Calculated properties

Calculations on MgZnO2 (Pmc21) with Zr on 12.5% of the Mg sites (2.6×10²¹ cm⁻³) (ordered alloy, periodic array of neutral dopants, at the undoped r2SCAN lattice, site symmetry m, no spin-orbit coupling) with DFT-r2SCAN (remark: not checked against measurements; the host is distorted throughout the cell; another form is close in energy, and other methods may prefer it) yield a computed VBM-referenced mean energy of the in-gap impurity band (IB) of 3.03 eV, a computed bottom of the impurity band in the band gap, measured from the valence band maximum of 2.28 eV, a computed top of the impurity band in the band gap, measured from the valence band maximum of 3.27 eV, a fractional occupation of the impurity band in the band gap of 100 %, a proportion of the impurity-induced gap states residing on zirconium of 11 % and a contribution of the atoms neighboring Zr to the in-gap impurity band of 17 %.
With PBEsol on rescaled r²SCAN geometries, we obtain for the Ti-H pair (Ti on Al's site and interstitial H) in Al in Fm-3m (108-site supercell) (remark: not checked against measurements; only an order of magnitude, with no vibrational entropy) a log10 of the equilibrium association constant K = [XY]/([X][Y]) in dilute solution at 100 °C (pair and free-solute concentrations per host atom) of 5.3.
With r²SCAN+rVV10, we obtain for the band of the Si-O stretch of OH bonded to Si (mixed with the bend of OH bonded to Si; motion of the slab's own bonds; the higher in wavenumber of 2 such; one mode per cell) at the reacting site before the step O-H* + Hf(NEtMe)4 → O-Hf(NEtMe)3* + HNEtMe on a-SiO2 (4.1 OH/nm²) (1.5 nm² per periodic cell) (remark: not checked against measurements; one small patch, and a learned potential made the glass) an out-of-plane IR intensity per cell of 1.9 km/mol.
Calculations on an In atom (bonded to 6 O at 2.04 to 2.44 Å) in amorphous oxide with a metal composition of In:Ga:Zn = 2:3:1 (sample 8, generated by quenching, no defect introduced) with r²SCAN with semicore states (remark: such values missed their lab check, which had only other elements; a learned potential made the glass) yield a ¹¹⁵In quadrupolar coupling constant C_Q of -146 MHz.
Calculations on CH3CHOH adsorbed on the Mo(110) surface with 2.3 preadsorbed acetylacetonate ligands per nm² (1.75 nm² cell, acac: acetylacetonate) with r²SCAN+rVV10//rev-vdW-DF2 (remark: the same calculation in rev-vdW-DF2 missed its lab check on clean surfaces; the layer has a lower arrangement that the search missed) yield a formation energy (gas-phase references: CH4, H2O, H2) of 1.29 eV.
Calculations on an O atom (bonded to 2 In and 2 Zn at 1.98 to 2.17 Å) in indium zinc oxide (amorphous, 1 In per 1 Zn) (sample 6, generated by quenching, no defect introduced) with LAK on r²SCAN geometries (remark: such values missed their lab check; a learned potential made the glass; the sign means little, as η is near 1) yield a nuclear quadrupole coupling constant C_Q of ¹⁷O of -2.80 MHz.
Calculations on a Cl atom (in Cl3Si; bonded to Si) of the adsorbed product of the step SiCl4 → SiCl3* + Cl* on bare Ru(0001) (coverage 0.99 per nm²) with r²SCAN ΔSCF on r²SCAN+rVV10 geometries (remark: its lab check passed, but had no case like this; the product may have lower forms) yield a Cl 2p3/2 core-level binding energy relative to EF (calibrated against one experimental peak) of 199.16 eV.
With DFT-r2SCAN, we obtain for a Ga atom (bonded to 4 O; 3.85 Å from the defect) at an O vacancy (charge 0; the missing O was bonded to 2 In and 1 Zn; nearest metals In at 2.0 Å, Zn at 2.3 Å, In at 2.6 Å, Zn at 2.6 Å and In at 3.0 Å) in amorphous oxide with a metal composition of In:Ga:Zn = 2:1:3 (remark: such values missed their lab check; a learned potential made the glass; it may ionize in a larger cell) a nuclear quadrupole coupling constant C_Q of ⁷¹Ga of 17.7 MHz and an asymmetry ηQ of the quadrupole coupling tensor of 0.87.